DFT-PBEsol gives Cu2CdSnO4 (space group #164) (pressurized to 15 GPa) a cell volume per atom of 12.7 A^3/atom.